Computed values

crystal  space group  system  functional  calculated Eg [eV]  expt.
Al4Pt2WTi  Pmm2  -2% equibiaxial strain in (001)  HSE06  0.00  -
HfSnTe4  Cmc21  -  r2SCAN+rVV10  0.35  -
VInCsCl6  P312  ferromagnetic alignment  HLE16  1.76  -
chalcopyrite GaAgSe2  I-42d  +2.25% shear deformation between [110] and [001]  HSE06  1.41  unstrained GaAgSe2 (chalcopyrite, I-42d): band gap 1.85 eV
Sb2CrO2S3  I4/mmm  ferromagnetic (101) sheets with alternating magnetization  HSE06  0.00  -
rock-salt InAs  Fm-3m  using the InP cell parameters  HSEsol  0.00  unstrained InAs (cubic, F-43m): band gap 0.36 eV (300 K)
V2La2B3  C2/m  using the La2V2C3 cell parameters  PBEsol  0.00  -
Zr2ScLiO6  R3  -  HSE06  6.10  -
C5FeSe5  C2/c  +2% equibiaxial strain in (100)  DD-RSH-CAM  2.68  -
Zr3TiSb2As2  P3m1  P3m1 order with 20% unlike pairs  HSE06  0.00  -
C12H10S2  P21/c  -  r2SCAN+D3(BJ)  2.22  -
Mg2Cd5Te7  R3m  under uniaxial strain of -0.8% in the [0001] direction  HSE06  1.88  -
C5H10N2NiO8  P-1  at 4 GPa  HSE06  4.24  -
C2H6Hg  P21/c  +3.38% shear deformation between [001] and [010]  DD-r2SCANH  6.78  -
Cd5OTe4  I-4m2  -  HSE06  1.19  -
MoSeTe  C2/m  -  LDA  0.00  -
C4H3N3  Pc  under uniaxial strain of +4.5% in the [001] direction  LDA  4.20  -
Bi3In5S3  Pmm2  -  WC  0.00  -
AgPS  Pnma  -  WC  0.00  -
Tl2SeCl4Br2  I4/mmm  +1.5% equibiaxial strain in (001)  HSE06  2.87  -
PN2Cl5  P1  -  HSE06+D3  4.43  -
CoCu6Al7  P2/m  -  PBEsol  0.00  -
Nb6Mg3O11  P-3m1  -  HSE06  1.23  -
FeRhCo2  P4/mmm  -  HSE06  0.00  -
AlGaCu2S4  C2  -  r2SCAN  1.73  -
C16H22N2O4S  P1  -  HSE06+D3(BJ)  2.63  -
C5H12Cl2N2Pd  P212121  -  HSE06  3.86  -
SnSc6GeTe4  C2/m  -  HSE06  0.00  -
Zn4SSePo2  I-42m  -  HSE06  0.96  -
Ta2TiMoSi4  Pmm2  +1% uniaxial strain along [010]  HSE06  0.00  -
TiSi3VC5  P3m1  on the lattice of TiSi3TaC5  GAM  0.00  -
Zr5Al2C3  R-3m  on the lattice of Ti5Al2C3  PBEsol  0.00  -